Computed values

According to ωB97M-V/SMD//B3LYP-D4 with no outer waters, aqueous [CdCl(H2O)5]⁺ (octahedral, singlet) has a bond order between cadmium and chlorine from Wiberg analysis of 0.27 and a cadmium–water Wiberg bond order (WBO) of 0.09.